Simulation summary

We ran GGA-PBEsol on iron incorporated on the nickel sublattice (site 4 of 5) in PtNi<sub>7</sub>Ge<sub>8</sub> [Cm] (sublattice concentration 1/14) and found that its density of states within about 0.4 eV of the Fermi energy is 0.325 states/eV per atom.

We ran HSE06 hybrid DFT on indium incorporated on the germanium sublattice (next to 1 C) in SnGe<sub>4</sub>C [Cm] (4.17% In substitution) and found that its density of states within about 0.4 eV of the Fermi energy is 0.082 states/eV per atom.

We ran AM05 on lead incorporated on the magnesium sublattice in MgTi<sub>4</sub>InC<sub>2</sub> [P-6m2] (sublattice concentration 1/4) and found that its density of states within about 0.4 eV of the Fermi energy is 0.546 states/eV per atom.

When Al<sub>3</sub>Ga<sub>3</sub>As<sub>2</sub>Sb<sub>4</sub> [C222] is calculated with HSE06 hybrid DFT, the density of states within about 0.4 eV of the Fermi energy is 0.308 states/eV per atom.

We ran r²SCAN+SOC on a neutral indium vacancy defect in Y<sub>2</sub>IrIn [P4/mmm] (32-atom supercell) and found that its density of states within about 0.4 eV of the Fermi energy is 0.527 states/eV per atom.

When antimony incorporated on the silicon sublattice (site 1 of 2) in SrCaAuSi<sub>3</sub> [Fmmm] (sublattice concentration 1/12) is calculated with HSE12s, the density of states within about 0.4 eV of the Fermi energy is 0.199 states/eV per atom.

We ran r2SCAN meta-GGA on Mg<sub>4</sub>Cd<sub>4</sub>S<sub>4</sub>Te<sub>3</sub>Se [I4/mmm] and found that its density of states within about 0.4 eV of the Fermi energy is 0.107 states/eV per atom.

We ran HISS on a neutral aluminum vacancy defect (12-fold site) in Ti<sub>2</sub>Co<sub>3</sub>Al<sub>3</sub> [P4mm] (32-atom supercell) and found that its density of states within about 0.4 eV of the Fermi energy is 0.381 states/eV per atom.

When SrCuP [P-6m2] is calculated with vdW-DF2, the density of states within about 0.4 eV of the Fermi energy is 0.199 states/eV per atom.

When CsAgCl<sub>3</sub> [I4/mmm] is calculated with r²SCAN-L (remark: doubtful), the density of states within about 0.4 eV of the Fermi energy is 0.241 states/eV per atom.

When TaW<sub>3</sub>Mo<sub>3</sub>N<sub>7</sub> [Cm] is calculated with r2SCAN meta-GGA, the density of states within about 0.4 eV of the Fermi energy is 0.476 states/eV per atom.

We ran GGA-PBEsol on Cr7Se8 [C2/m] and found that its density of states within about 0.4 eV of the Fermi energy is 0.609 states/eV per atom, its DOS spin polarization near E<sub>F</sub> is 7.32 % and its highest spin moment of any atom is 3.072 Bohr magnetons.